orthorhombic Na2UO4 (space group #65) / GAM / lowest optical-branch frequency at the BZ center (negative for an imaginary mode): -44.93 cm-1
Pb3STe2 (space group Immm) / PET-OMat-S (machine-learned potential) / lowest optical-branch frequency at the BZ center (negative for an imaginary mode): -72.44 cm-1
trigonal CoAgAl (space group #156) / DFT-PBEsol / lowest optical-branch frequency at the BZ center (negative for an imaginary mode): 49.91 cm-1
triclinic C10H18Br2N4S2Sn (space group #2), at 6 GPa / rVV10 (remark: doubtful: the cell's symmetry or starting geometry may have kept it from a lower structure) / lowest optical-branch frequency at the BZ center (negative for an imaginary mode): -67.16 cm-1
triclinic Na2Mo2O7 (space group #2) / DFT-HSE06 / lowest optical-branch frequency at the BZ center (negative for an imaginary mode): 40.42 cm-1
orthorhombic WRuIr2O8 (space group #35) / PET-MAD-S 1.6 (machine-learned potential) / lowest optical-branch frequency at the BZ center (negative for an imaginary mode): 128.2 cm-1
tetragonal MoAg4 (space group #139) / PET-MAD-S 1.6 (machine-learned potential) / lowest optical-branch frequency at the BZ center (negative for an imaginary mode): 48.38 cm-1
monoclinic TiWCoAl6 (space group #3) / PET-OMat-S (machine-learned potential) / lowest optical-branch frequency at the BZ center (negative for an imaginary mode): -85.65 cm-1
orthorhombic RuAgPtNiAl4 (space group #47) / DFT-PBEsol / lowest optical-branch frequency at the BZ center (negative for an imaginary mode): 80.89 cm-1
orthorhombic NbCoNi (space group #63) / HISS / lowest optical-branch frequency at the BZ center (negative for an imaginary mode): 129.7 cm-1
hexagonal Ta4Ti3 (space group #191) / DFT-HSE06 / lowest optical-branch frequency at the BZ center (negative for an imaginary mode): -76.40 cm-1
hexagonal CaMg6La (space group #187) / BEEF-vdW / lowest optical-branch frequency at the BZ center (negative for an imaginary mode): 43.88 cm-1